Calculated properties

compound & space group & case & functional & remark & defect formation energy [eV] \\
\hline
Zr2Ti2CrN5 & R3m & neutral Zr vacancy (site 1 of 2), 40-atom cell, from the pure elements & r²SCAN+rVV10 & doubtful: it includes the strain energy of another functional's geometry & 2.71 \\
Sn7ZnO8 & Amm2, #38 & Va(Sn)^0 center (site 5 of 5), 32-atom supercell, elemental reference states & r²SCAN+rVV10 & - & 2.97 \\
Ba2P7I & P21/m, #11 & Va(P)^0 center (site 5 of 5), 40-atom supercell, elemental reference states & PET-OMat-S (machine-learned potential) & - & 1.84 \\
Ga6P2As3Sb & Pmm2, #25 & P(i)^0 center, 24-atom supercell, elemental reference states & DFT (LDA) & doubtful: it includes the strain energy of another functional's geometry & 2.63 \\
Sc4As2SeS & P2/m, #10 & Va(As)^0 center (site 1 of 2), 32-atom supercell, elemental reference states & PET-OMAD-S (machine-learned potential) & - & 3.61 \\
Zr2Pd3Te10 & P-1, #2 & Va(Te)^0 center (site 3 of 5), 30-atom supercell, elemental reference states & HSE06+D3(BJ) & doubtful: it includes the strain energy of another functional's geometry & 0.47 \\
La2AgCu3As4 & P-4m2, #115 & Va(Cu)^0 center (4-fold site), 30-atom supercell, elemental reference states & SOGGA & doubtful: it includes the strain energy of another functional's geometry & 0.04 \\
KNaTeBr6 & P312 & neutral Li interstitial, 27-atom cell, from the pure elements & DFT (LDA) & doubtful: it includes the strain energy of another functional's geometry & -1.59 \\
TaMoS3Se & P-3m1, #164 & Ta(Mo)^0 center, 36-atom supercell, elemental reference states & rVV10 & - & -0.77 \\
Sc8As3Te4S & R-3m, #166 & As(Sc)^0 center (next to 2 As, 1 S and 3 Te), 32-atom supercell, elemental reference states & DFT-PBEsol & - & 3.39 \\
Zr5Sb3 & P63/mcm, #193 & Va(Zr)^0 center (8-fold site), in the zirconium-rich limit, using a cell of 32 atoms & DFT (LDA) & doubtful: it includes the strain energy of another functional's geometry & 1.55 \\
Al6PAs5 & P-4m2 & neutral As vacancy (site 1 of 3), 48-atom cell, from the pure elements & DFT-r2SCAN & - & 4.57 \\
AgCuZn2 & I-4m2 & neutral Zn vacancy (site 2 of 2), 36-atom cell, from the pure elements & DFT-HSE06 & doubtful: it includes the strain energy of another functional's geometry & 0.46 \\
Bi2Sb4SeTe8 & P3m1, #156 & Bi(Te)^0 center (site 3 of 8), 45-atom supercell, elemental reference states & r²SCAN+D4 & doubtful: it includes the strain energy of another functional's geometry & 1.26 \\
ThPt4Ge12 & Im-3 & neutral Ge vacancy, 34-atom cell, from the pure elements & PET-OMat-S (machine-learned potential) & - & 1.81 \\
In5Al3PSb7 & Pm, #6 & Va(Sb)^0 center (site 2 of 7), 32-atom supercell, elemental reference states & DFT-r2SCAN & - & 2.80 \\